Computed values

With PBEsol+D3(BJ), we obtain for AlPOTe2Se (P1, no. 1) an electron band mass of 0.81 mₑ.

Calculations on ZnTlAlS4 (I-4, no. 82) with DFT (PBEsol) yield an electron band mass of 0.21 mₑ.

With DFT-LDA, we obtain for In3Ga2Al2N7 (I-4m2, no. 119) an electron band mass of 0.14 mₑ.

With TASK, we obtain for LuScO2S (P4mm, no. 99) an electron band mass of 0.92 mₑ.

Calculations on CdB2SiO6 (R-3, no. 148) with r2SCAN meta-GGA yield an electron band mass of 0.57 mₑ.

With TASK, we obtain for PTaO4 (Cm, no. 8) (remark: doubtful) an electron band mass of 0.74 mₑ.

Calculations on Fr2RbBiH3F3 (Fmm2, no. 42) with DFT (PBEsol) yield an electron band mass of 0.98 mₑ.

With r2SCAN meta-GGA, we obtain for CsMg4PAs2 (P4/mmm, no. 123) (remark: doubtful) an electron band mass of 0.36 mₑ.

Calculations on Ca3Ga2As4 (C2/c, no. 15) with r2SCAN meta-GGA yield an electron band mass of 0.36 mₑ.

Calculations on BaSr2CaS4 (Cmmm) with DFT (PBEsol) (remark: doubtful) yield an electron band mass of 0.42 mₑ.

With r²SCAN+D3(BJ)-ATM, we obtain for ZnSiSe3 (R-3) an electron band mass of 0.13 mₑ.

Calculations on Cs4AgAuPAs (Cm) with DFT (PBEsol) yield an electron band mass of 0.36 mₑ.

Calculations on Zn2Cd2SeS2Te (Cm) with HISS yield an electron band mass of 0.18 mₑ.

With r²SCAN+D3(BJ)-ATM, we obtain for SrGaAlTe4 (P4/nbm) an electron band mass of 0.26 mₑ.

Calculations on BaAg2SnS3Se (P1, no. 1) with r2SCAN meta-GGA yield an electron band mass of 0.30 mₑ.

Calculations on SrV2O6 (C2/m) with DFT (PBEsol) (remark: doubtful) yield an electron band mass of 1.83 mₑ.

With TPSS, we obtain for CdGe3I8 (R-3m, no. 166) an electron band mass of 0.34 mₑ.

Calculations on LiAgGa2Te4 (I-4, no. 82) with r²SCAN+D3(BJ) yield an electron band mass of 0.16 mₑ.

With r2SCAN meta-GGA, we obtain for Ag2Zn2AlGaSe6 (P1, no. 1) an electron band mass of 0.13 mₑ.

Calculations on PbHgSe2 (R3m, no. 160) with TASK yield an electron band mass of 0.22 mₑ.

Calculations on IrBiTe (Pca2_1, no. 29) with DFT (PBEsol) (remark: doubtful: two programs disagree under PBEsol) yield an electron band mass of 2.39 mₑ.

With r2SCAN meta-GGA, we obtain for Ba2MgTeO6 (Fm-3m, no. 225) an electron band mass of 0.37 mₑ.

Calculations on Rb2MgGeTe4 (I-42m, no. 121) with r2SCAN meta-GGA yield an electron band mass of 0.43 mₑ.

Calculations on BiTaS4 (I4_1/a, no. 88) with GAM yield an electron band mass of 0.54 mₑ.

With SOGGA, we obtain for Tl2ZrCl4I2 (C2/m, no. 12) an electron band mass of 1.64 mₑ.

Calculations on K2PtS2 (Cmc2_1, no. 36) with r2SCAN meta-GGA yield an electron band mass of 0.75 mₑ.

Calculations on RbMg4As3 (P4/mmm, no. 123) with DFT (PBEsol) yield an electron band mass of 0.36 mₑ.

Calculations on BeMg3Se4 (I-42m) with PBEsol+D3(BJ) yield an electron band mass of 0.19 mₑ.

Calculations on Be3ZnS3Se (R3m) with DFT (PBEsol) yield an electron band mass of 0.38 mₑ.

Calculations on ordered La2Se0.75S2.25 (Pm, no. 6) with N12 yield an electron band mass of 0.55 mₑ.

With r²SCAN+D3(BJ)-ATM, we obtain for ZrSe2I2 (C2/m, no. 12) an electron band mass of 1.07 mₑ.

With r²SCAN+SOC, we obtain for Rb2HgSiSe4 (I-42m, no. 121) (remark: doubtful) an electron band mass of 0.35 mₑ.